{"formula": "CdAuF5", "sg": "P-1", "xc": "HSE06 hybrid DFT", "remark": "doubtful", "hole mass (harmonic mean over directions) [m_e]": 2.050}